Computed values

Formula  Symmetry  Functional  Density of states within about 0.4 eV of the Fermi level [states/eV per atom]
tetragonal Hf2Ta3C5  I4/mmm, #139  r2SCAN  0.260